Simulation summary

Ba$_{2}$Ge$_{4}$Pd$_{5}$ (Cmce, No. 64), structure optimized with r2SCAN, axes chosen so that b > a > c; LAK; Sharvin conductance per unit area through the (001) plane: 0.313 ×10¹⁵ S/m²; Sharvin conductance per unit area through the (100) plane: 0.249 ×10¹⁵ S/m²; Sharvin conductance per unit area through the (010) plane: 0.202 ×10¹⁵ S/m²; Sharvin conductance per unit area through the (110) plane: 0.234 ×10¹⁵ S/m²; Sharvin conductance per unit area through the (101) plane: 0.307 ×10¹⁵ S/m²; Sharvin conductance per unit area through the (011) plane: 0.296 ×10¹⁵ S/m²
B2 ruthenium monoaluminide (Pm$\bar{3}$m, No. 221); HSE06 (remark: not checked against measurements; this method has a lower state, which isn't used); Sharvin conductance per unit area through the (001) plane: 1.22 ×10¹⁵ S/m²; Sharvin conductance per unit area through the (110) plane: 1.31 ×10¹⁵ S/m²; Sharvin conductance per unit area through the (111) plane: 1.34 ×10¹⁵ S/m²; ⟨G/A⟩ in the ballistic limit, averaged over all plane normals: 1.29 ×10¹⁵ S/m²
Pb$_{2}$Rh$_{3}$Se$_{2}$ (R$\bar{3}$m, No. 166), r2SCAN-relaxed structure; LAK; Sharvin conductance per unit area through the (0001) plane: 0.242 ×10¹⁵ S/m²; Sharvin conductance per unit area through the (10$\bar{1}$0) plane: 0.280 ×10¹⁵ S/m²; Sharvin conductance per unit area through the (11$\bar{2}$0) plane: 0.279 ×10¹⁵ S/m²; Sharvin conductance per unit area through the (10$\bar{1}$1) plane: 0.280 ×10¹⁵ S/m²
YAlSi (Cmcm), r2SCAN structure, axes a < c < b; r²SCAN; Sharvin conductance per unit area through the (111) plane: 0.435 ×10¹⁵ S/m²
Pd$_{2}$Si$_{2}$Y (I4/mmm, No. 139); GGA-PBEsol (remark: not checked against measurements); Sharvin conductance per unit area through the (001) plane: 0.841 ×10¹⁵ S/m²; Sharvin conductance per unit area through the (100) plane: 0.580 ×10¹⁵ S/m²; Sharvin conductance per unit area through the (110) plane: 0.561 ×10¹⁵ S/m²; Sharvin conductance per unit area through the (101) plane: 0.643 ×10¹⁵ S/m²; Sharvin conductance per unit area through the (111) plane: 0.590 ×10¹⁵ S/m²; ⟨G/A⟩ in the ballistic limit, averaged over all plane normals: 0.685 ×10¹⁵ S/m²
orthorhombic molybdenum nickel boride, crystal structure from r²SCAN, cell edges a, b, c in order of increasing length; HSE06; Sharvin conductance per unit area through the (111) plane: 0.419 ×10¹⁵ S/m²
Pd2Tl (Pnma), r2SCAN structure, axes b < a < c; LAK; Sharvin conductance per unit area through the (111) plane: 0.520 ×10¹⁵ S/m²
LaPdO3 (Pnma), r2SCAN structure, axes c < a < b; r2SCAN with spin–orbit coupling; Sharvin conductance per unit area through the (111) plane: 0.411 ×10¹⁵ S/m²
C$_{2}$CoLu (Amm2, No. 38), crystal structure from r²SCAN, cell edges a, b, c in order of increasing length; r²SCAN; Sharvin conductance per unit area through the (111) plane: 0.392 ×10¹⁵ S/m²
CaZnSi (P63/mmc), r2SCAN structure; r²SCAN; Sharvin conductance per unit area through the (0001) plane: 0.0791 ×10¹⁵ S/m²; Sharvin conductance per unit area through the (10$\bar{1}$0) plane: 0.0815 ×10¹⁵ S/m²; Sharvin conductance per unit area through the (11$\bar{2}$0) plane: 0.0818 ×10¹⁵ S/m²; Sharvin conductance per unit area through the (10$\bar{1}$1) plane: 0.0822 ×10¹⁵ S/m²
Pt3O4 (Pm-3n), r2SCAN structure; r²SCAN; Sharvin conductance per unit area through the (001) plane: 0.395 ×10¹⁵ S/m²; Sharvin conductance per unit area through the (110) plane: 0.447 ×10¹⁵ S/m²; Sharvin conductance per unit area through the (111) plane: 0.483 ×10¹⁵ S/m²
Li2La2Si3 (Cmcm), r2SCAN structure, axes a < c < b; r²SCAN; Sharvin conductance per unit area through the (111) plane: 0.101 ×10¹⁵ S/m²
Pd5TlP (P4/mmm), r2SCAN structure; HSE06; Sharvin conductance per unit area through the (001) plane: 0.271 ×10¹⁵ S/m²; Sharvin conductance per unit area through the (100) plane: 0.192 ×10¹⁵ S/m²; Sharvin conductance per unit area through the (110) plane: 0.206 ×10¹⁵ S/m²; Sharvin conductance per unit area through the (101) plane: 0.212 ×10¹⁵ S/m²; Sharvin conductance per unit area through the (111) plane: 0.212 ×10¹⁵ S/m²
Li2AuGe (F-43m), r2SCAN structure; r²SCAN; Sharvin conductance per unit area through the (001) plane: 0.681 ×10¹⁵ S/m²; Sharvin conductance per unit area through the (110) plane: 0.677 ×10¹⁵ S/m²; Sharvin conductance per unit area through the (111) plane: 0.691 ×10¹⁵ S/m²
BaGe (barium monogermanide) (Cmcm, No. 63), structure optimized with r2SCAN, axes chosen so that b > a > c; HSE06; Sharvin conductance per unit area through the (001) plane: 0.127 ×10¹⁵ S/m²; Sharvin conductance per unit area through the (100) plane: 0.0894 ×10¹⁵ S/m²; Sharvin conductance per unit area through the (010) plane: 0.0399 ×10¹⁵ S/m²; Sharvin conductance per unit area through the (110) plane: 0.0860 ×10¹⁵ S/m²; Sharvin conductance per unit area through the (101) plane: 0.115 ×10¹⁵ S/m²; Sharvin conductance per unit area through the (011) plane: 0.121 ×10¹⁵ S/m²
Sc4Ru7Ge6 (Im-3m), r2SCAN structure; LAK; Sharvin conductance per unit area through the (001) plane: 0.303 ×10¹⁵ S/m²; Sharvin conductance per unit area through the (110) plane: 0.307 ×10¹⁵ S/m²; Sharvin conductance per unit area through the (111) plane: 0.307 ×10¹⁵ S/m²
NbPt3 (Pmmn), r2SCAN structure, axes a < c < b; r2SCAN with spin–orbit coupling; Sharvin conductance per unit area through the (001) plane: 0.282 ×10¹⁵ S/m²; Sharvin conductance per unit area through the (100) plane: 0.472 ×10¹⁵ S/m²; Sharvin conductance per unit area through the (010) plane: 0.516 ×10¹⁵ S/m²; Sharvin conductance per unit area through the (110) plane: 0.495 ×10¹⁵ S/m²; Sharvin conductance per unit area through the (101) plane: 0.421 ×10¹⁵ S/m²; Sharvin conductance per unit area through the (011) plane: 0.416 ×10¹⁵ S/m²
IrSc$_{2}$ (Fd$\bar{3}$m, No. 227), r2SCAN-relaxed structure; r²SCAN; Sharvin conductance per unit area through the (001) plane: 0.245 ×10¹⁵ S/m²; Sharvin conductance per unit area through the (110) plane: 0.253 ×10¹⁵ S/m²; Sharvin conductance per unit area through the (111) plane: 0.254 ×10¹⁵ S/m²
B33 NiZr (Cmcm, No. 63), r2SCAN-relaxed structure, a < c < b; HSE06 (remark: the lattice has imaginary phonons at 295 K in one or more functionals); Sharvin conductance per unit area through the (001) plane: 0.377 ×10¹⁵ S/m²; Sharvin conductance per unit area through the (100) plane: 0.518 ×10¹⁵ S/m²; Sharvin conductance per unit area through the (010) plane: 0.416 ×10¹⁵ S/m²; Sharvin conductance per unit area through the (110) plane: 0.513 ×10¹⁵ S/m²; Sharvin conductance per unit area through the (101) plane: 0.489 ×10¹⁵ S/m²; Sharvin conductance per unit area through the (011) plane: 0.386 ×10¹⁵ S/m²
Y3AlC3 (Pmma), r2SCAN structure, axes b < a < c; HSE06 (remark: without dispersion, so weakly bound layers or chains may lie too far apart); Sharvin conductance per unit area through the (111) plane: 0.338 ×10¹⁵ S/m²
IrZr (Cmcm, No. 63); HSE06 (remark: not checked against measurements); Sharvin conductance per unit area through the (111) plane: 0.522 ×10¹⁵ S/m²; ⟨G/A⟩ in the ballistic limit, averaged over all plane normals: 0.406 ×10¹⁵ S/m²
AuCd-type MoPt; TASK (remark: not checked against measurements); Sharvin conductance per unit area through the (111) plane: 0.861 ×10¹⁵ S/m²; ⟨G/A⟩ in the ballistic limit, averaged over all plane normals: 0.767 ×10¹⁵ S/m²
ZrGa2-type Al$_{2}$Ti, with lattice parameters ordered a < b; LAK (remark: not checked against measurements); Sharvin conductance per unit area through the (111) plane: 0.417 ×10¹⁵ S/m²; ⟨G/A⟩ in the ballistic limit, averaged over all plane normals: 0.399 ×10¹⁵ S/m²
AuSbTl (Pna2$_{1}$, No. 33), structure optimized with r2SCAN, axes chosen so that b > a > c; r2SCAN with spin–orbit coupling (remark: without dispersion, so weakly bound layers or chains may lie too far apart); Sharvin conductance per unit area through the (001) plane: 0.0871 ×10¹⁵ S/m²; Sharvin conductance per unit area through the (100) plane: 0.0807 ×10¹⁵ S/m²; Sharvin conductance per unit area through the (010) plane: 0.124 ×10¹⁵ S/m²; Sharvin conductance per unit area through the (110) plane: 0.0949 ×10¹⁵ S/m²; Sharvin conductance per unit area through the (101) plane: 0.0921 ×10¹⁵ S/m²; Sharvin conductance per unit area through the (011) plane: 0.101 ×10¹⁵ S/m²